DFT results

We ran PET-MAD-S 1.6 (machine-learned potential) on intermetallic HfTiRh₆In₄ (space group Amm2, #38) (biaxial ε_∥ = +2%, (001) plane) (remark: doubtful: it relaxed to a cell whose proportions differ from the given one's by over 8%) and found that its total energy per atom referenced to zero strain is 8.500 meV/atom and its direction-averaged in-plane stress σ_ip (positive for tension) is 4.037 GPa.
When CdI2-type SiS₂ is calculated with r2SCAN-L, the theoretical electronic band gap is 1.65 eV.